DFT results

compound & symmetry & system & theory & mean separation of the defect's silicon atom from 4 neighbouring silicon atoms [Å] \\
\hline
4H-SiC & P63mc & Cl on C's site next to Si on C's site, 4H polytype, charge +3, C1 symmetry & HSE06 at r2SCAN's lattice & 2.145 \\